Task: estimate the r2SCAN meta-GGA result for ordered WGe0.5Si1.5 [Pm] (-3% uniaxial strain along [001]).
Answer: lattice parameter a 4.585 angstrom, b 4.604 angstrom, c-axis length 7.696 angstrom, volumetric mass density 10.72 g/cm^3, nearest-neighbor distance averaged over all atoms 2.540 angstrom and shortest Si–neighbor distance in the first coordination shell 2.509 angstrom

Task: estimate the DFT-LDA result for MnSeTe3Zn3 [Amm2].
Answer: magnetic moment 0.6 μB/atom

Task: estimate the DFT-LDA result for Ca2ZrTiO4S2 [I4mm].
Answer: C33 120.4 GPa and C44 29.24 GPa

Task: estimate the r2SCAN meta-GGA result for GaInSeTe [P2/m].
Answer: shortest Se–neighbor distance in the first coordination shell 2.844 angstrom and longest Se bond length in the first coordination shell 3.179 angstrom